Relaxed structures from a DFT study of AlCl3 adsorbed on Al/Ni-terminated NiAl(110) precovered with 8.5 CO per nm²

They can include metastable forms and reference structures, such as a clean host or a free molecule. Learned potentials proposed many of the starting structures, and made any amorphous part.

A slab (Al33C8Cl3Ni32O8), relaxed in rev-vdW-DF2 with the first 32 atoms held:
84
Lattice="9.9787 0 0 -3.3262 9.408 0 0 0 25" pbc="T T F"
Ni 0 0 6
Al 2.495 0 6
Ni 4.989 0 6
Al 7.484 0 6
Al -0.832 2.352 6
Ni 1.663 2.352 6
Al 4.158 2.352 6
Ni 6.652 2.352 6
Ni -1.663 4.704 6
Al 0.832 4.704 6
Ni 3.326 4.704 6
Al 5.821 4.704 6
Al -2.495 7.056 6
Ni 0 7.056 6
Al 2.495 7.056 6
Ni 4.989 7.056 6
Al 0.832 1.176 8.037
Ni 3.326 1.176 8.037
Al 5.821 1.176 8.037
Ni 8.316 1.176 8.037
Ni 0 3.528 8.037
Al 2.495 3.528 8.037
Ni 4.989 3.528 8.037
Al 7.484 3.528 8.037
Al -0.832 5.88 8.037
Ni 1.663 5.88 8.037
Al 4.158 5.88 8.037
Ni 6.653 5.88 8.037
Ni -1.663 8.232 8.037
Al 0.832 8.232 8.037
Ni 3.326 8.232 8.037
Al 5.821 8.232 8.037
Al -0.828 2.366 10.046
Al 0.826 4.706 10.039
Ni 3.324 4.706 10.031
Al 2.491 7.061 10.039
Ni -3.323 9.406 10.04
Al 4.145 9.4 10.046
Al 2.488 0.003 10.075
Al 4.178 2.345 10.063
Ni 6.668 2.341 10.099
Ni 1.692 2.387 10.094
Al 5.834 4.688 10.063
Ni -1.62 4.774 10.125
Ni 4.966 7.017 10.095
Ni -0.03 7.077 10.119
Al 7.479 7.061 10.075
Ni 1.612 9.345 10.124
Al 0.8 1.185 11.996
Ni 1.547 5.963 11.974
Al 5.802 8.258 11.996
Al 5.806 1.092 12.05
Ni 5.156 3.41 12.147
Ni 0.05 3.519 12.128
Al 2.576 3.575 12.092
Al 7.559 3.569 12.05
Al 4.141 5.788 12.092
Ni 3.351 8.189 12.129
Ni 3.292 1.199 12.151
Ni 8.272 1.207 12.16
Ni 6.619 5.905 12.15
Ni -1.717 8.27 12.177
Al -0.844 5.908 12.36
Al 0.801 8.235 12.356
C 2.53 5.269 13.397
C 0.36 3.179 13.844
C 3.776 8.014 13.846
C 8.134 1.307 13.926
C 3.109 1.48 13.894
C 5.352 3.271 13.908
C 6.29 5.983 13.893
C -2.063 8.514 13.903
O 2.378 5.376 14.671
O 3.002 1.655 15.029
O 0.549 2.945 14.96
Cl -0.857 5.657 15
O 6.088 6.025 15.028
O 4.062 7.916 14.961
Cl 1.035 8.328 15.011
O -2.318 8.693 15.015
O 8.047 1.371 15.074
O 5.476 3.183 15.051
Al 1.149 6.242 15.667
Cl 1.517 5.966 17.694

A slab (Al33C8Cl3Ni32O8), relaxed in rev-vdW-DF2 with the first 32 atoms held:
84
Lattice="9.9787 0 0 -3.3262 9.408 0 0 0 25" pbc="T T F"
Ni 0 0 6
Al 2.495 0 6
Ni 4.989 0 6
Al 7.484 0 6
Al -0.832 2.352 6
Ni 1.663 2.352 6
Al 4.158 2.352 6
Ni 6.652 2.352 6
Ni -1.663 4.704 6
Al 0.832 4.704 6
Ni 3.326 4.704 6
Al 5.821 4.704 6
Al -2.495 7.056 6
Ni 0 7.056 6
Al 2.495 7.056 6
Ni 4.989 7.056 6
Al 0.832 1.176 8.037
Ni 3.326 1.176 8.037
Al 5.821 1.176 8.037
Ni 8.316 1.176 8.037
Ni 0 3.528 8.037
Al 2.495 3.528 8.037
Ni 4.989 3.528 8.037
Al 7.484 3.528 8.037
Al -0.832 5.88 8.037
Ni 1.663 5.88 8.037
Al 4.158 5.88 8.037
Ni 6.653 5.88 8.037
Ni -1.663 8.232 8.037
Al 0.832 8.232 8.037
Ni 3.326 8.232 8.037
Al 5.821 8.232 8.037
Al -0.817 2.353 10.036
Al 0.823 4.695 10.039
Ni 3.331 4.698 10.013
Al 5.848 4.677 10.047
Al -2.477 7.032 10.046
Al 2.483 7.061 10.041
Ni -3.3 9.393 10.04
Al 4.2 2.337 10.059
Ni 6.662 2.32 10.141
Ni 1.716 2.357 10.068
Ni 4.981 7.021 10.068
Al -0.789 9.39 10.05
Al 4.164 9.402 10.051
Ni -1.632 4.725 10.15
Ni -0.005 7.056 10.183
Ni 1.675 9.379 10.27
Al 0.893 1.14 11.966
Al 2.551 3.583 12.043
Ni 1.667 5.845 12.003
Al 4.111 5.814 12.035
Al 5.858 8.205 11.968
Ni 8.425 1.15 12.131
Ni 3.337 1.221 12.114
Ni 0.105 3.448 12.112
Al 7.546 3.505 12.087
Ni 6.621 5.866 12.111
Ni 3.419 8.14 12.098
Ni -1.659 8.216 12.098
Al 5.885 1.149 12.228
Ni 5.051 3.527 12.15
Al -0.814 5.832 12.319
Al 0.856 8.185 12.33
C 0.421 3.11 13.828
C 3.818 7.965 13.819
C -1.923 8.454 13.836
C 8.691 0.944 13.87
C 3.144 1.423 13.864
C 5 3.667 13.915
C 6.399 6.084 13.856
C 6.002 1.158 14.263
Al 1.369 5.992 14.356
Cl -0.811 5.574 14.79
Cl 1 8.175 14.791
O 0.624 2.87 14.941
O 4.083 7.859 14.94
O 8.867 0.824 15.005
O 3.039 1.558 15.006
O 6.258 6.214 14.993
O -2.11 8.617 14.962
O 4.997 3.763 15.064
O 6.12 1.232 15.395
Cl 2.495 5.238 15.971

A slab (Al33C8Cl3Ni32O8), relaxed in rev-vdW-DF2 with the first 32 atoms held:
84
Lattice="9.9787 0 0 -3.3262 9.408 0 0 0 25" pbc="T T F"
Ni 0 0 6
Al 2.495 0 6
Ni 4.989 0 6
Al 7.484 0 6
Al -0.832 2.352 6
Ni 1.663 2.352 6
Al 4.158 2.352 6
Ni 6.652 2.352 6
Ni -1.663 4.704 6
Al 0.832 4.704 6
Ni 3.326 4.704 6
Al 5.821 4.704 6
Al -2.495 7.056 6
Ni 0 7.056 6
Al 2.495 7.056 6
Ni 4.989 7.056 6
Al 0.832 1.176 8.037
Ni 3.326 1.176 8.037
Al 5.821 1.176 8.037
Ni 8.316 1.176 8.037
Ni 0 3.528 8.037
Al 2.495 3.528 8.037
Ni 4.989 3.528 8.037
Al 7.484 3.528 8.037
Al -0.832 5.88 8.037
Ni 1.663 5.88 8.037
Al 4.158 5.88 8.037
Ni 6.653 5.88 8.037
Ni -1.663 8.232 8.037
Al 0.832 8.232 8.037
Ni 3.326 8.232 8.037
Al 5.821 8.232 8.037
Ni -0.001 0.003 10.019
Ni 3.326 4.706 10.036
Ni 1.649 9.387 10.026
Al 2.494 0.007 10.095
Ni 1.645 2.35 10.062
Al 4.143 2.339 10.082
Ni 6.621 2.321 10.1
Al 9.122 2.357 10.072
Ni -1.649 4.728 10.088
Al 0.83 4.722 10.076
Al 5.829 4.694 10.068
Al -2.477 7.066 10.076
Ni 0.026 7.09 10.082
Al 2.503 7.06 10.095
Ni 5.002 7.059 10.065
Al 4.148 9.401 10.087
Al 0.749 1.19 12.037
Al 7.472 3.543 12.049
Al 2.482 3.555 12.021
Al 4.195 5.835 12.03
Al 5.849 8.259 12.034
Al 5.751 1.107 12.089
Al -0.799 5.919 12.088
Ni 3.22 1.225 12.224
Ni 8.227 1.201 12.213
Ni 5.005 3.477 12.196
Ni -0.03 3.557 12.181
Ni 1.698 5.893 12.222
Ni 6.679 5.889 12.178
Ni 3.396 8.172 12.23
Ni -1.646 8.26 12.239
Al 0.859 8.26 12.165
C 2.83 1.58 13.921
C 3.823 7.945 13.941
C 8.047 1.291 13.978
C 5.109 3.374 13.967
C -0.061 3.54 13.957
C 1.908 5.709 13.979
C 6.622 5.885 13.951
C -1.722 8.318 13.963
O 2.545 1.833 15.012
O 4.138 7.786 15.04
O 7.923 1.339 15.123
O 5.169 3.297 15.115
O -0.079 3.513 15.108
O 2.09 5.564 15.107
O 6.569 5.892 15.102
O -1.769 8.376 15.143
Cl 1.23 8.811 15.787
Al -0.568 8.212 16.77
Cl -0.71 6.145 17.103
Cl 1.868 0.163 18.08

A slab (Al33C8Cl3Ni32O8), relaxed in rev-vdW-DF2 with the first 32 atoms held:
84
Lattice="9.9787 0 0 -3.3262 9.408 0 0 0 25" pbc="T T F"
Ni 0 0 6
Al 2.495 0 6
Ni 4.989 0 6
Al 7.484 0 6
Al -0.832 2.352 6
Ni 1.663 2.352 6
Al 4.158 2.352 6
Ni 6.652 2.352 6
Ni -1.663 4.704 6
Al 0.832 4.704 6
Ni 3.326 4.704 6
Al 5.821 4.704 6
Al -2.495 7.056 6
Ni 0 7.056 6
Al 2.495 7.056 6
Ni 4.989 7.056 6
Al 0.832 1.176 8.037
Ni 3.326 1.176 8.037
Al 5.821 1.176 8.037
Ni 8.316 1.176 8.037
Ni 0 3.528 8.037
Al 2.495 3.528 8.037
Ni 4.989 3.528 8.037
Al 7.484 3.528 8.037
Al -0.832 5.88 8.037
Ni 1.663 5.88 8.037
Al 4.158 5.88 8.037
Ni 6.653 5.88 8.037
Ni -1.663 8.232 8.037
Al 0.832 8.232 8.037
Ni 3.326 8.232 8.037
Al 5.821 8.232 8.037
Ni 0.001 -0.001 10.022
Ni 3.332 4.704 10.033
Ni 1.65 9.385 10.028
Al 2.499 0.001 10.094
Ni 1.656 2.347 10.062
Al 4.154 2.336 10.082
Ni 6.632 2.313 10.101
Al 9.134 2.352 10.071
Ni -1.64 4.723 10.088
Al 0.84 4.718 10.077
Al 5.839 4.685 10.069
Al -2.469 7.059 10.076
Ni 0.032 7.086 10.082
Al 2.51 7.056 10.097
Ni 5.008 7.05 10.064
Al 4.154 9.392 10.086
Al 0.773 1.178 12.036
Al 2.506 3.543 12.02
Al 7.497 3.526 12.049
Al 4.216 5.816 12.03
Al 5.87 8.24 12.033
Al 5.776 1.09 12.089
Al -0.778 5.906 12.089
Ni 3.247 1.21 12.219
Ni 8.256 1.18 12.206
Ni -0.004 3.544 12.181
Ni 5.035 3.458 12.201
Ni 1.721 5.877 12.224
Ni 6.702 5.87 12.178
Ni -1.625 8.246 12.241
Al 0.88 8.245 12.168
Ni 3.42 8.152 12.232
C 2.869 1.565 13.918
C 3.861 7.914 13.938
C 8.11 1.25 13.975
C 5.166 3.335 13.969
C -0.025 3.52 13.956
C 1.946 5.683 13.977
C 6.659 5.86 13.951
C -1.694 8.303 13.965
O 2.592 1.819 15.012
O 4.184 7.747 15.034
O 8.011 1.283 15.122
O 5.247 3.245 15.115
O -0.034 3.488 15.107
O 2.14 5.529 15.102
O 6.616 5.862 15.103
O -1.736 8.361 15.146
Cl 1.273 8.782 15.75
Al -0.516 8.187 16.755
Cl -0.656 6.12 17.087
Cl 1.949 0.139 18.083

A slab (Al33C8Cl3Ni32O8), relaxed in rev-vdW-DF2 with the first 32 atoms held:
84
Lattice="9.9787 0 0 -3.3262 9.408 0 0 0 25" pbc="T T F"
Ni 0 0 6
Al 2.495 0 6
Ni 4.989 0 6
Al 7.484 0 6
Al -0.832 2.352 6
Ni 1.663 2.352 6
Al 4.158 2.352 6
Ni 6.652 2.352 6
Ni -1.663 4.704 6
Al 0.832 4.704 6
Ni 3.326 4.704 6
Al 5.821 4.704 6
Al -2.495 7.056 6
Ni 0 7.056 6
Al 2.495 7.056 6
Ni 4.989 7.056 6
Al 0.832 1.176 8.037
Ni 3.326 1.176 8.037
Al 5.821 1.176 8.037
Ni 8.316 1.176 8.037
Ni 0 3.528 8.037
Al 2.495 3.528 8.037
Ni 4.989 3.528 8.037
Al 7.484 3.528 8.037
Al -0.832 5.88 8.037
Ni 1.663 5.88 8.037
Al 4.158 5.88 8.037
Ni 6.653 5.88 8.037
Ni -1.663 8.232 8.037
Al 0.832 8.232 8.037
Ni 3.326 8.232 8.037
Al 5.821 8.232 8.037
Ni 0 0 10.033
Ni -1.662 4.703 10.046
Ni 3.327 4.704 10.031
Ni 1.666 9.406 10.011
Al 2.493 0.005 10.08
Ni 6.642 2.339 10.084
Al 9.141 2.349 10.079
Ni 1.659 2.356 10.083
Al 4.153 2.352 10.08
Al 0.832 4.711 10.08
Al 5.82 4.699 10.081
Al -2.491 7.058 10.081
Ni 0.008 7.07 10.084
Al 2.5 7.057 10.089
Ni 4.993 7.052 10.09
Al 4.158 9.402 10.089
Al 5.79 1.128 12.064
Al 0.789 1.159 12.059
Al 7.49 3.547 12.051
Al 2.497 3.575 12.06
Al 4.143 5.839 12.067
Al -0.849 5.869 12.051
Al 0.865 8.278 12.064
Al 5.854 8.257 12.066
Ni 3.268 1.218 12.21
Ni 8.267 1.194 12.22
Ni 0.006 3.524 12.195
Ni 5.02 3.486 12.208
Ni 1.627 5.921 12.222
Ni 6.624 5.898 12.206
Ni -1.617 8.218 12.207
Ni 3.383 8.191 12.227
C 2.941 1.448 13.899
C 8.127 1.284 13.99
C 5.227 3.32 13.964
C 0.054 3.492 13.969
C 1.485 6.032 13.99
C 6.517 5.971 13.977
C -1.403 8.081 13.964
C 3.577 8.052 13.988
O 2.708 1.614 15.041
O 8.027 1.34 15.136
O 5.377 3.196 15.101
O 0.082 3.473 15.12
O 6.445 6.019 15.126
O 1.391 6.113 15.135
O -1.245 7.983 15.102
O 3.712 7.955 15.128
Al 2.782 1.555 17.086
Cl 4.493 0.328 17.206
Cl 0.89 0.701 17.422
Cl 2.98 3.619 17.43

A slab (Al32C8Ni32O8), relaxed in rev-vdW-DF2 with the first 32 atoms held:
80
Lattice="9.9787 0 0 -3.3262 9.408 0 0 0 25" pbc="T T F"
Ni 0 0 6
Al 2.495 0 6
Ni 4.989 0 6
Al 7.484 0 6
Al -0.832 2.352 6
Ni 1.663 2.352 6
Al 4.158 2.352 6
Ni 6.652 2.352 6
Ni -1.663 4.704 6
Al 0.832 4.704 6
Ni 3.326 4.704 6
Al 5.821 4.704 6
Al -2.495 7.056 6
Ni 0 7.056 6
Al 2.495 7.056 6
Ni 4.989 7.056 6
Al 0.832 1.176 8.037
Ni 3.326 1.176 8.037
Al 5.821 1.176 8.037
Ni 8.316 1.176 8.037
Ni 0 3.528 8.037
Al 2.495 3.528 8.037
Ni 4.989 3.528 8.037
Al 7.484 3.528 8.037
Al -0.832 5.88 8.037
Ni 1.663 5.88 8.037
Al 4.158 5.88 8.037
Ni 6.653 5.88 8.037
Ni -1.663 8.232 8.037
Al 0.832 8.232 8.037
Ni 3.326 8.232 8.037
Al 5.821 8.232 8.037
Ni 1.662 2.353 10.03
Ni 6.651 2.353 10.027
Ni -0.001 7.057 10.032
Ni 4.988 7.057 10.03
Al 2.493 0.002 10.082
Ni 4.989 0.004 10.084
Al 7.482 0.002 10.084
Ni 9.977 0.001 10.084
Al 4.156 2.355 10.084
Al 9.145 2.353 10.084
Al 0.828 4.705 10.083
Ni 3.323 4.707 10.084
Al 5.817 4.705 10.084
Ni 8.311 4.703 10.084
Al 2.492 7.059 10.083
Al 7.482 7.057 10.082
Al 0.849 1.21 12.058
Al 5.838 1.215 12.059
Al 2.463 3.503 12.058
Al 7.453 3.499 12.059
Al -0.818 5.913 12.057
Al 4.171 5.918 12.058
Al 0.805 8.208 12.057
Al 5.795 8.204 12.058
Ni 3.359 1.156 12.213
Ni 8.352 1.15 12.217
Ni -0.049 3.56 12.216
Ni 4.939 3.563 12.217
Ni 1.692 5.86 12.213
Ni 6.682 5.856 12.213
Ni -1.705 8.262 12.213
Ni 3.28 8.267 12.216
C 8.525 1.028 13.976
C 3.509 1.053 13.975
C -0.219 3.677 13.976
C 4.767 3.685 13.976
C 1.836 5.758 13.975
C 6.828 5.75 13.975
C -1.848 8.363 13.975
C 3.114 8.388 13.976
O 8.642 0.946 15.121
O 3.609 0.985 15.123
O -0.335 3.755 15.122
O 4.652 3.766 15.122
O 1.934 5.688 15.123
O 6.924 5.679 15.123
O -1.943 8.431 15.124
O 3.003 8.47 15.122
